Task: estimate the HSE06 hybrid DFT result for As_Cd in Cd1 Mg3 Te4 (P-43m) (ordered alloy) (remark: a further charge may be stable).
Answer: lowest thermodynamically stable charge state -1 e

Q: What does DD-RSH-CAM give for Ru_i in rhombohedral LaAlO3 (remark: a lower state may be missing; a further charge may be stable; this method missed its lab check)?
A: The lowest thermodynamically stable charge state is 0.00 e.

Q: What does HSE06 hybrid DFT give for Pd_i in FeSi-type RuSi (P2_13) (remark: a lower state may be missing; a charge may not be stable; a further charge may be stable; this method missed its lab check)?
A: The lowest thermodynamically stable charge state is -1 e.

Q: What does r2SCAN with HSE06 band edges give for P_i in orthorhombic YF3 (remark: a lower state may be missing; a charge may not be stable; a further charge may be stable; the carriers may be the host's own)?
A: The lowest thermodynamically stable charge state is -5 e.

Task: estimate the HSE06 hybrid DFT result for interstitial Fe in ferroelectric LiTaO3 (R3c) (remark: a lower state may be missing; this method missed its lab check).
Answer: lowest thermodynamically stable charge state 0.00 e

Task: estimate the HSE06 hybrid DFT result for As_i in S3 Se1 Zn4 (P-43m) (ordered alloy) (remark: a lower state may be missing; this method missed its lab check).
Answer: lowest thermodynamically stable charge state -1 e

Task: estimate the HSE06 hybrid DFT result for Zr_Ce in ceria (CeO2) (Fm-3m).
Answer: lowest thermodynamically stable charge state 0.00 e

Task: estimate the DD-RSH-CAM result for Br on O's site in rhombohedral YOF (R-3m) (remark: the carriers may be the host's own; a charge may not be stable; a further charge may be stable; this method missed its lab check).
Answer: lowest thermodynamically stable charge state -1 e